Computed values

SnGeO4 (Pmmm) | DFT (r2SCAN) | bulk modulus K 223 GPa